Compound; Case; Method; Remark; Result
interstitial H near the interface of HfO2 on In-terminated InP(001); 6.2 Å into the InP from interface 2, the lower cation-terminated (001) face of InP against HfO2, bonded to 1 P at charge +1, bonded to 1 In at charge -1; HISS; "one site in one model; its depth differs with its charge; the same calculation in HSE06 missed its lab check"; defect transition level (+1/-1) above E_V of InP 1.55 eV
a P vacancy with added H near the interface of Al2O3 on In-terminated InP(001); 2.0 Å into the InP from interface 1, the upper cation-terminated (001) face of InP against Al2O3; TASK; "one site in one model; the passivant doesn't stay bonded at the defect; includes a wider rearrangement of the stack; its depth differs with its charge; the same calculation in HSE06 missed its lab check"; defect transition level (+2/0) above E_V of InP 0.47 eV